## PdGeSi (space group P4/nmm)
DFT-HSE06 results
remark: doubtful: it includes the strain energy of another functional's geometry
heat of formation: -0.17 eV atom⁻¹

## Mn2CrSe6 (space group C2/m)
rev-vdW-DF2 results
heat of formation: -0.46 eV atom⁻¹

## Cu5Ag2 (space group I4/mmm, #139), initial space group: Immm
r²SCAN+D4 results
heat of formation: 0.06 eV atom⁻¹

## TiHfAs (space group P-62m, #189)
PET-OMAD-S (machine-learned potential) results
heat of formation: -0.94 eV atom⁻¹

## Ru3Ta (space group Pm-3m, #221)
DFT-HSE06 results
heat of formation: -0.26 eV atom⁻¹

## ZnPb4Se3Te2 (space group R-3m, #166)
DFT-PBEsol results
heat of formation: -0.39 eV atom⁻¹

## Al4Te3O3 (space group Cm)
MACE-MPA-0 (machine-learned potential) results
heat of formation: -1.56 eV atom⁻¹

## LaFeNb2O7Cl (space group P4/mmm)
DFT-r2SCAN results
heat of formation: -2.83 eV atom⁻¹

## Zn2Sr2As3 (space group C2/m, #12)
DFT-r2SCAN results
heat of formation: -0.96 eV atom⁻¹

## Ga7AlP4Bi4 (space group R3m, #160)
BEEF-vdW results
remark: doubtful: it includes the strain energy of another functional's geometry
heat of formation: -0.06 eV atom⁻¹

## Pd6MnMg (space group I4mm, #107)
BEEF-vdW results
remark: doubtful: it includes the strain energy of another functional's geometry
heat of formation: -0.35 eV atom⁻¹

## C2H6Cd (space group P21/c, #14)
PET-OMat-S (machine-learned potential) results
remark: doubtful: it includes the strain energy of another functional's geometry
heat of formation: -0.05 eV atom⁻¹

## AgAlKFrCl6 (space group F-43m, #216)
DFT-HSE06 results
heat of formation: -1.60 eV atom⁻¹

## Pt5Cu (space group P-6m2)
GAM results
remark: doubtful: it includes the strain energy of another functional's geometry
heat of formation: 0.03 eV atom⁻¹

## YSH (space group P-6m2, #187)
DFT-HSE06 results
remark: doubtful: it includes the strain energy of another functional's geometry
heat of formation: -1.73 eV atom⁻¹

## ScRbS2 (space group P63/mmc, #194)
LAK results
remark: doubtful: it includes the strain energy of another functional's geometry
heat of formation: -2.03 eV atom⁻¹